Computed values

| Crystal | Functional | Remark | n-type SBH [eV] | p-type SBH [eV] |
|---|---|---|---|---|
| tetragonal Ni2B(101)/cubic ScN(100) | r²SCAN+rVV10 with HSE06 band edges | this method failed a lab check: a barrier's change between two metals on one substrate | 0.13 | 0.79 |